Calculated properties

formula  space group  case  method  remark  result
SrBa₃Li₄P₄  No. 12  -  PET-OMAD-S (machine-learned potential)  -  isotropic shear modulus μ (Hill approximation) 29.63 GPa; VRH Young's modulus 70.97 GPa; maximum zone-centre phonon frequency ω_max of the modelled cell 384.6 1/cm; energy of mixing ΔE_mix (reference states: LiBaP and LiSrP, both in space group P63/mmc) 4.994 meV per atom; polycrystalline Poisson's ratio ν (Hill average) 0.197; longitudinal wave speed c_L in a polycrystal 4.574 km/s
In₂CoPd  No. 225  -  r²SCAN  -  formation energy from the elements -0.20 eV per atom
Sr2OsGa  R3m  -  GAM  -  cell volume per atom 33.0 A^3/atom
Z-phase TaCrN  P4/nmm  +1% biaxial strain in the (100) plane, other dimensions held  HISS  without LO-TO splitting  highest phonon wavenumber at q = 0 (without LO–TO splitting) 613 1/cm
AlGaB₃N₅  No. 160  -  r2SCAN+rVV10  -  computed energy band gap 2.91 eV
chalcopyrite ZnGeAs2  I-42d  at 2 GPa  rev-vdW-DF2  -  wavenumber of the lowest-lying optical phonon at the Brillouin zone centre (negative if imaginary) 68.80 1/cm
Al₂BaSi₂O₈  No. 147  -  HSE  without LO-TO splitting  highest phonon wavenumber at q = 0 (without LO–TO splitting) 1184 1/cm
LaCa₂Se₃  No. 71  -  MS-PBEl  -  DOS within ~0.2 eV of E_F 0.360 states/eV per atom
SnTiZrS₆  No. 156  -  PET-OMAD-S+D3(BJ) (machine-learned potential)  -  wavenumber of the lowest-lying optical phonon at the Brillouin zone centre (negative if imaginary) 34.48 1/cm
Cd₃MgS₄  No. 156  -1.5% uniaxial strain along [0001]  PBEsol+D3(BJ)  -  cell volume per atom 23.7 A^3/atom
Fe2Ta2Te5Se  Pm  -  PBEsol+DMFT  -  max. long-lived d moment (PM state) 2.248 μB; max. d-shell μ_inst 2.557 μB
ThO2  Fm-3m  -0.75% uniaxial strain along [111]  PET-MAD-S 1.6+D3(BJ) (machine-learned potential)  -  elastic strain energy 0.361 meV per atom; uniaxial stress (tension positive) -1.157 GPa
Na₂AsPS₄  No. 1  +2% uniaxial strain along [001]  r2SCAN+D3(BJ)  -  total (electronic + ionic) dielectric constant 7.5
TiS₃  No. 63  -  DFT-LDA  -  wavenumber of the lowest-lying optical phonon at the Brillouin zone centre (negative if imaginary) 56.04 1/cm
In₄AgNi  No. 123  at 3 GPa  r²SCAN  -  DOS within ~0.2 eV of E_F 0.344 states/eV per atom
Rh₂IrMg₆  No. 164  -  WC  -  DOS within ~0.2 eV of E_F 0.324 states/eV per atom
Ca₂OPo  No. 129  -  GAM  -  computed energy band gap 1.60 eV
Cd2Al2Se5  P-3m1  -  SCAN  -  electron effective mass m* 0.16 m_0
Zn₂BeSe₂Te  No. 156  -  r²SCAN  -  formation energy from the elements -0.73 eV per atom
SrCuO2  Cmcm  at 2.5 GPa  HSE  -  cell volume per atom 13.9 A^3/atom
Ga₂CaO₄  No. 4  -  GGA-PBEsol  -  compression modulus 50 GPa
Ga₂Te₂Se  No. 109  -  WC  -  electron effective mass m* 0.38 m_0
Ca2GaAl  Cmcm  -  HSE  -  wavenumber of the lowest-lying optical phonon at the Brillouin zone centre (negative if imaginary) 96.06 1/cm
GaZnPt₆  No. 65  -  HSE  -  DOS within ~0.4 eV of E_F 0.697 states/eV per atom; maximum zone-centre phonon frequency ω_max of the modelled cell 193.7 1/cm
Al₂CuLiS₄  No. 82  on the lattice of LiCuAl2Se4  DD-RSH-CAM  -  computed energy band gap 4.20 eV
RbF2  I4/mmm  +1% uniaxial strain along [100]  AM05  without LO-TO splitting  highest phonon wavenumber at q = 0 (without LO–TO splitting) 419 1/cm
Ga₃La  No. 59  -  HSE12s  -  cell volume per atom 21.8 A^3/atom
YMnRuP2  I-4m2  -  HISS  -  computed energy band gap 0.00 eV
Ga₃AsBi₂  No. 156  -  r²SCAN  -  cell volume per atom 28.8 A^3/atom
RbCs₃Se₂  No. 115  -  GGA-PBEsol  -  wavenumber of the lowest-lying optical phonon at the Brillouin zone centre (negative if imaginary) 37.83 1/cm; average ε_∞ 3.614; long-wavelength index of refraction (isotropic average) 1.901
PbRhTiLi  No. 216  +0.5% uniaxial strain along [001]  DD-RSH-CAM  -  computed energy band gap 1.23 eV
HfNbTiN3  P312  -  r²SCAN  -  formation energy from the elements -1.41 eV per atom